Q: What does r2SCAN meta-GGA give for a substitutional Zr dopant in diamond cubic elemental silicon (in the q = 0 charge state) (remark: such values missed their lab check; one k-point can split like atoms by about 0.3 eV; the frozen core may make Si's shifts 10 to 20% too large)?
A: The initial-state contribution to the Si 2p XPS binding-energy shift from the pristine crystal, averaged over 3 atoms 2.5 Å from the defect centre is -0.59 eV, the Si 2p binding energy shift relative to defect-free bulk in the initial-state approximation (single atom 2.9 Å from the defect centre) is -0.29 eV, the initial-state contribution to the Si 2p XPS binding-energy shift from the pristine crystal, averaged over 3 atoms 3.2 Å from the defect centre is 0.19 eV, the initial-state contribution to the Si 2p XPS binding-energy shift from the pristine crystal, averaged over 3 atoms 3.7 Å from the defect centre is 0.20 eV and the initial-state contribution to the Si 2p XPS binding-energy shift from the pristine crystal, averaged over 5 atoms 4.1 Å from the defect centre is -0.02 eV.